Within DFT-LDA, KS (P-6m2, #187) is found to have an atomic volume of 27.3 Å³ per atom.